DFT results

Q: What does r²SCAN give for a boron substitutional on magnesium next to hydrogen in an interstitial position in periclase (magnesium monoxide) (charge +2)?
A: The Bader charge of Mg (mean over 2 atoms 3.2 Å from the defect's centre) is 1.66 e and the Bader charge of O (one atom 3.6 Å from the defect's centre) is -1.66 e.